Q: What does SevenNet-l3i5 (machine-learned potential) give for a carbon-for-oxygen substitution (C_O) (next to 1 Ir) in IrBa₂O₄ (I4/mmm) (1 of 20 replaced)?
A: The substitution energy E_sub is 5.40 eV.

Task: estimate the DFT (PBEsol) result for a germanium-for-indium substitution (Ge_In) (site 1 of 2) in AlIn₃Sc₂N₆ (P2/m) (1 of 6 replaced).
Answer: substitution energy E_sub 0.59 eV

Task: estimate the DFT (PBEsol) result for a tellurium-for-iodine substitution (Te_I) in Li₃ClI₂ (Imm2) (1 of 10 replaced).
Answer: substitution energy E_sub 2.54 eV

Task: estimate the DFT (PBEsol) result for a bismuth-for-phosphorus substitution (Bi_P) in Ca₅SbP₂ (Fmmm) (1 of 8 replaced).
Answer: substitution energy E_sub 1.37 eV

Task: estimate the DFT (PBEsol) result for a cadmium-for-zinc substitution (Cd_Zn) (site 1 of 2) in Zn₆Cr (I4/mmm) (1 of 24 replaced).
Answer: substitution energy E_sub 0.46 eV

Q: What does r²SCAN+SOC give for Sn substituting for Al in MoSi2-type Au2Al (I4/mmm) (1 in 16)?
A: The substitution energy E_sub is 1.38 eV.

Q: What does DFT (PBEsol) give for Ga substituting for In (site 1 of 5) in In5Al2Sb7 (Cm) (1 in 15)?
A: The substitution energy E_sub is -0.08 eV.

Task: estimate the DFT (r2SCAN) result for a manganese-for-nickel substitution (Mn_Ni) in GaNiRuV (I4̄m2) (1 of 8 replaced) (remark: doubtful: the reference from which the result counts may be unsound).
Answer: substitution energy E_sub 0.43 eV

Task: estimate the DFT (r2SCAN) result for a hydrogen-for-nitrogen substitution (H_N) in GaZr₃N (Cmcm) (1 of 6 replaced).
Answer: substitution energy E_sub 3.94 eV

Task: estimate the hybrid DFT (HSE06) result for Zr substituting for Sc (next to 10 Al and 3 Cu) in Sc2PdCuAl4 (Amm2) (1 in 8).
Answer: substitution energy E_sub 0.14 eV

Q: What does DFT (r2SCAN) give for Pb substituting for Al (site 2 of 3) in InAl3B2As6 (P1) (1 in 6)?
A: The substitution energy E_sub is 2.41 eV.

Q: What does DFT (LDA) give for an indium-for-silicon substitution (In_Si) in SrSi2-type barium silicide (1 of 16 replaced) (remark: doubtful: it includes the strain energy of another functional's geometry)?
A: The substitution energy E_sub is 0.19 eV.

Q: What does PET-OMat-S (machine-learned potential) give for Ni substituting for Cu in La3Cu4Al4 (I-42m) (1 in 12)?
A: The substitution energy E_sub is -0.37 eV.

Q: What does DFT (PBEsol) give for a molybdenum-for-tantalum substitution (Mo_Ta) in half-Heusler SnCoTa (1 of 8 replaced)?
A: The substitution energy E_sub is 1.48 eV.

Task: estimate the mBEEF result for a molybdenum-for-iron substitution (Mo_Fe) in Al₅FeHf (P4/mmm) (1 of 4 replaced) (remark: doubtful: it includes the strain energy of another functional's geometry).
Answer: substitution energy E_sub 1.51 eV

Task: estimate the PET-OMAD-S (machine-learned potential) result for a silver-for-zinc substitution (Ag_Zn) (11-fold site) in Zn₆Pt₄La (P6̄m2) (1 of 18 replaced).
Answer: substitution energy E_sub 0.86 eV